DFT results

[PBE0@PBE] Sb2Se3, sheet, two layers, parallel, Se over a deeper Se (remark: doubtful: the step to a band edge, which was taken from another method's bands, may not hold here): electron affinity χ = 4.56 eV
[HSE03] MoS2, 2D sheet, bilayer, 180° twist, S on top of Mo: electron affinity χ = 4.11 eV
[DFT-r2SCAN] PtSSe, 2D sheet, bilayer, 180° twist, S on top of Pt (remark: doubtful): electron affinity χ = 4.22 eV
[DFT-r2SCAN] InS, 2D sheet: electron affinity χ = 4.33 eV
[PBE+D3(BJ)] BiSbSe3, 2D sheet, bilayer, 180° twist, Se on top of Sb (remark: doubtful): electron affinity χ = 4.94 eV
[PBE+D3(BJ)] SnS2, 2D sheet: electron affinity χ = 5.17 eV
[PBE+D3(BJ)] Tl2O, sheet, two layers, parallel, Tl over O: electron affinity χ = 3.87 eV
[HSE06@PBE] ZrAsBr, 2D sheet, bilayer, 0° twist, As atop Br (remark: doubtful): electron affinity χ = 3.21 eV
[rev-vdW-DF2] SnBiSbTe4, sheet, two layers, parallel, Te over Bi (remark: doubtful): electron affinity χ = 4.55 eV
[HSE06@PBE] InGaSSe, sheet (remark: doubtful): electron affinity χ = 3.69 eV
[DFT-r2SCAN] GaTe, 2D sheet, two monolayers stacked with a 180° twist, tellurium over hollow sites: electron affinity χ = 3.87 eV
[DFT (LDA)] GeScSbSe4, 2D sheet, bilayer, 180° twist, Se on top of Se: electron affinity χ = 5.10 eV
[HSE06@PBE] MoSe2, 2D sheet, bilayer, 0° twist, Se atop Mo (remark: doubtful): electron affinity χ = 3.61 eV
[DFT (LDA)] Bi2SeTe2, sheet: electron affinity χ = 4.75 eV
[HSE06@PBE] GaInS2, 2D sheet, bilayer, 0° twist, S at the hollow site (remark: doubtful): electron affinity χ = 3.94 eV
[DFT (LDA)] ZrSeTe, 2D sheet, bilayer, 0° twist, Te atop Se (remark: doubtful): electron affinity χ = 5.49 eV
[r2SCAN+D3(BJ)] In2SeS, sheet (remark: doubtful): electron affinity χ = 4.20 eV
[DFT (LDA)] WSSe, sheet, two layers, turned 180°, S over a hollow (remark: doubtful): electron affinity χ = 3.59 eV
[SCAN] ZrS2, 2D sheet, bilayer, 180° twist, S on top of S: electron affinity χ = 5.44 eV
[HSE06@PBE] GaS, sheet, two layers, parallel, S over Ga: electron affinity χ = 3.62 eV
[DFT (LDA)] InGaSeTe, sheet, two layers, parallel, Se over a hollow (remark: doubtful): electron affinity χ = 4.68 eV
[HSE06@PBE] InSe, 2D sheet, bilayer, 180° twist, Se on top of In: electron affinity χ = 4.37 eV
[DFT-HSE06] Cd2AsBr, sheet, two layers, parallel, Cd over Cd (remark: doubtful): electron affinity χ = 4.63 eV
[PBE+D4] Bi2Se3, sheet, two layers, turned 180°, Se over Se: electron affinity χ = 5.01 eV
[HSE06@PBE] PbCl2, sheet, two layers, parallel, Cl over Pb: electron affinity χ = 3.99 eV
[optB88-vdW] WSeTe, 2D sheet, two monolayers stacked with a 180° twist, tellurium over hollow sites (remark: doubtful): electron affinity χ = 4.80 eV
[PBE+D3(BJ)] Bi2S3, 2D sheet, bilayer, 180° twist, S on top of S: electron affinity χ = 5.28 eV
[r2SCAN+D3(BJ)] BiSbS3, sheet, two layers, parallel, S over S (remark: doubtful): electron affinity χ = 5.24 eV
[PBE+D3] AsSbSe2Te, 2D sheet (remark: doubtful): electron affinity χ = 4.43 eV
[DFT-HSE06] WS2, 2D sheet, two monolayers stacked with a 180° twist, sulfur over hollow sites: electron affinity χ = 3.83 eV
[PBE+D3(BJ)] AuInSe2, sheet (remark: doubtful: the k-mesh, or the interpolation on it, may be too coarse): electron affinity χ = 4.44 eV
[PBE+D3(BJ)] ZrSSe, 2D sheet: electron affinity χ = 5.18 eV